DFT results

Q: What does DFT (PBEsol) give for a random distribution of Mg on the Rh sublattice of Rh (space group Fm-3m, #225) (defect-to-lattice-site ratio 2.9:100)?
A: The minimum Mg–Mg nearest-neighbor distance is 2.75 Å, the minimum Mg–Rh nearest-neighbor distance is 2.64 Å and the minimum Rh–Rh nearest-neighbor distance is 2.62 Å.